Simulation summary

Formula	Symmetry	Theory	Enthalpy of formation [eV/atom]	experiment
Cu$_2$Sc$_3$F$_{15}$	P2/m	r2SCAN	-3.18	-
HCl	Cmc2$_1$	rev-vdW-DF2	-0.57	-
CaMnF3	Pm-3m	r2SCAN+U	-2.84	-
VReO6	P1	r2SCAN+rVV10	-2.00	-
alpha-quartz GeO2	P3121	r2SCAN+rVV10	-1.80	formation enthalpy -551 kJ/mol (hexagonal, 298 K)
Li$_3$Ni$_4$MnO$_8$	C2/m	r2SCAN	-1.66	-
PHF$_2$	Pnma	r2SCAN+D4	-1.52	-
CuNiO2	C2/c	r2SCAN	-0.93	-
Cd$_2$TcO$_4$	Pbam	r2SCAN	-1.44	-
SrPt$_3$	Pm$\bar{3}$m	r2SCAN	-0.37	-
Nb$_5$Sb$_4$	I4/m	PBE	-0.31	-
K3SbS4	I-43m	PBE	-0.89	-